[r2SCAN+U+rVV10] Cs2KMoCl6 (Fm-3m): electrons per atom (filled shells, Cs 5p) = 6.0, band centre from the valence band top (filled shells, Cs 5p) = -6.86 eV, electrons per atom (filled shells, K 3p) = 6.0, band centre from the valence band top (filled shells, K 3p) = -11.90 eV, electrons per atom (filled shells, Mo 4d) = 4.5, band centre from the valence band top (filled shells, Mo 4d) = -2.47 eV